Calculated properties

Formula & System & Theory & Remark & two-body interaction energy at 0.15 Å separation [eV] & two-body interaction energy at 0.2 Å separation [eV] & two-body interaction energy at 0.25 Å separation [eV] & two-body interaction energy at 0.3 Å separation [eV] & two-body interaction energy at 0.35 Å separation [eV] & two-body interaction energy at 0.4 Å separation [eV] \\
\hline
an isolated pair of neutral O and Zr atoms & lowest electronic state found, relative to the separate atoms & scalar-relativistic LDA & not checked against measurements & 10522.7 & 6177.0 & 3920.9 & 2574.4 & 1749.1 & 1229.4 \\